1. the reaction CHCHC* → CHC* + CH* on Si-terminated tetragonal MoSi2(112): r²SCAN+rVV10//rev-vdW-DF2 (remark: not checked against measurements; the surface itself rearranges) reaction energy at infinite separation of the adsorbed species -0.06 eV
2. otherwise H-covered Si(110), reaction F* + H* → HF(g) (recombinative desorption) at two bonded surface atoms (Si-F and Si-H), 1.25 nm² cell: HSE06-D3(BJ)//r²SCAN+rVV10 (remark: not checked against measurements) ΔE_rxn (separated products) 3.08 eV, reaction energy, final state = products on the surface before desorption 2.84 eV, energy needed to release the adsorbed product into the gas phase 0.24 eV
3. reaction MoCp2* → Mo(cyclo[CCHCHCHCH])(Cp)* + H* on Si-terminated Mo3Si(110): rev-vdW-DF2 (remark: this method puts whole depositions too far uphill) reaction energy at infinite separation of the adsorbed species -0.83 eV
4. decomposition of surface-bound MoOF2 to surface-bound MoOF and fluorine adatom on Mo(110): optB88-vdW//rev-vdW-DF2 (remark: this method puts whole depositions too far uphill) reaction energy at infinite separation of the adsorbed species -0.32 eV
5. the reaction SiBr* → Br* + Si* on Si-terminated C49-TiSi2(021) (axes a < c < b): rev-vdW-DF2 (remark: not checked against measurements) reaction energy at infinite separation of the adsorbed species -0.23 eV
6. the reaction Si(CH3)2(CHCH2)* → Si(CH3)2* + CH2CH* on Cu(111): optB88-vdW//rev-vdW-DF2 (remark: not checked against measurements) reaction energy at infinite separation of the adsorbed species 0.98 eV
7. Ru (0001), bare, reaction aniline → NHPh* + H* (by N-H scission), cell footprint 1.01 nm²: optB88-vdW//r²SCAN+rVV10 (remark: not checked against measurements) annealed-surface reaction energy, separated reactants to adsorbed products -2.73 eV
8. bare Pt(111), reaction RuO4 → RuO3* + O* (dissociative adsorption), 1.07 nm² cell: rev-vdW-DF2//r²SCAN+rVV10 (remark: not checked against measurements; its electronic state is in doubt) E_rxn (product vs. separated reactants) -1.63 eV, reaction energy at the most stable site found, from separated reactants to product -1.92 eV
9. CH2CCCCH2* → CH2CC* + CH2C* on the Sc/Si-terminated ScSi(010) surface (lattice parameters c < a < b): rev-vdW-DF2 (remark: not checked against measurements) reaction energy at infinite separation of the adsorbed species 0.34 eV
10. Rh(111): cyclo[CCHCH2CHCHCHCH2CH]* → cyclo[CCCH2CHCHCHCH2CH]* + H*: optB88-vdW//rev-vdW-DF2 (remark: not checked against measurements) reaction energy at infinite separation of the adsorbed species -0.06 eV
11. AlN(0001) with three NH2 and one NH3 per four surface Al atoms, reaction N-H* + HfCpCl3 → N-Hf(C5H5)Cl2* + HCl (HfCpCl3 = trichloro(cyclopentadienyl)hafnium), cell footprint 1.00 nm²: ωB97M-V//r²SCAN+rVV10 (remark: not checked against measurements; the polar slab has an unscreened field) ΔE, separated reactants → separated products -0.15 eV
12. the reaction CH2OH* → CHOH* + H* on Si-terminated IrSi(011) (axes b < a < c): RPBE//rev-vdW-DF2 (remark: not checked against measurements) reaction energy at infinite separation of the adsorbed species 0.17 eV
13. elementary step CCCCC* → CCCC* + C* on RhAl(110) with mixed Al/Rh termination: RPBE//rev-vdW-DF2 (remark: not checked against measurements) reaction energy at infinite separation of the adsorbed species 1.18 eV
14. the reaction TiCpCl2* → TiCl2* + (Cp)* on N/Ti-terminated TiN(100): optB88-vdW//rev-vdW-DF2 (remark: this method puts whole depositions too far uphill) reaction energy at infinite separation of the adsorbed species 0.97 eV
15. CHNH* → HCN* + H* on Si-terminated HfSi(210) (b < c < a): rev-vdW-DF2 (remark: not checked against measurements) reaction energy at infinite separation of the adsorbed species 0.23 eV
16. hydrogenated amorphous silicon carbonitride (SiCN:H) with 21% H (modelled as Si46N32C26H28), reaction Si-H + NH3 → Si-NH2 + H2 of one molecule with one Si-H bond, at one 1.49 Å bond picked for a low product, with the attacked Si bonded to 1 H, 2 N and 1 C, and the leaving H to 1 Si: r²SCAN+rVV10 (remark: this method missed its lab check on reaction energies; the glass is a bond-switching model; this glass's gap and easiest reactions may be those of defects) ΔEr (free gas + empty glass → reacted glass + free gaseous byproduct, < 0 if favorable) -0.81 eV